DFT results

Formula & Space group & System & Theory & Remark & Result & experiment \\
\hline
W5MoAlNi & Pmm2 & - & r2SCAN & - & theoretical density 15.29 g/cm3; nearest-neighbor distance averaged over all atoms 2.529 Å; lattice parameter along the a axis 4.931 Å; length of lattice vector b 4.942 Å; lattice constant c 4.906 Å; avg. distance from Al to its 12 NNs 2.752 Å & - \\
A15 niobium-germanium & - & niobium-site magnesium, 8.33% Mg doping & mBEEF & - & electronic density of states near the Fermi level (within about 0.4 eV) 0.799 states/eV per atom & - \\
Ti3Fe & Cmcm & neutral Fe interstitial, 24-atom cell, Fe-rich & r2SCAN & - & defect formation energy 1.5 eV & - \\
LaFeSn3 & I4mm, #107 & - & HSE06 & doubtful: it includes the strain energy of another functional's geometry & formation energy -0.1 eV atom⁻¹ & - \\
Au5In8Sb2 & Cm & neutral In vacancy (site 3 of 8), 45-atom cell & r2SCAN & doubtful & electronic density of states near the Fermi level (within about 0.4 eV) 0.324 states/eV per atom & - \\
huanzalaite (magnesium tungstate) & - & tungsten-site selenium, 1 out of 8 & optB86b-vdW & - & theoretical largest E_g near the Fermi energy 2.689 eV; theoretical E_gap (HOMO-LUMO) 2.689 eV & undoped MgWO4 (wolframite, P2/c): band gap 4.06 eV (direct, optical absorption) \\
In3Ga3Se5Te & P3m1, #156 & - & HSE06+D3(BJ) & - & theoretical largest E_g near the Fermi energy 1.072 eV; theoretical E_gap (HOMO-LUMO) 1.072 eV & - \\
α-lithium oxide & - & oxygen-site hydrogen, 1 out of 16 & LDA & doubtful: the moment doesn't fit the electron count, so bands are partly filled on this k-mesh & M_tot per cell 0.731 μB; maximum spin magnetic moment on a single atom 0.009 μB & - \\
LaYBiTe & R3m, #160 & - & PBEsol & - & minimum optical phonon frequency ω_min at the Γ point (imaginary modes negative) 101.6 cm-1 & - \\
La4N2SSe2 & C2/m, #12 & - & PBEsol & without LO-TO splitting & highest phonon wavenumber at q = 0 (without LO–TO splitting) 559 cm-1 & - \\
TiCoGa2 & Cmcm, #63 & (001) surface, 12.3 Å slab & PBEsol & - & surface formation energy 2.0 J m-2 & - \\
NbMnPd14 & P4/mmm & neutral Pd vacancy (site 2 of 5), 32-atom cell, from the pure elements & PET-OMat-S (machine-learned potential) & - & defect formation energy 1.1 eV & - \\